compound	space group	functional	formation energy [eV/atom]
Be3TaN3	#194	r2SCAN	-1.08
PrNiSb	#216	r2SCAN+rVV10	-0.91